Calculated properties

crystal & case & functional & remark & Huang Rhys factor (charge 0, from the geometry of charge +1) \\
\hline
monoclinic hafnium oxide & carbon incorporated on the oxygen sublattice paired with hydrogen at an interstitial site, on the O site with 3 Hf neighbours at a mean 2.08 Å, net spin 0 μB at charge +1 and 1 μB at charge 0 & DD-r2SCAN & it has rearranged away from the named sites; a lower electronic state was found; one charge is never the lowest (negative U); one vibration describes it poorly; from an extrapolated curve; such values missed their lab check & 72 \\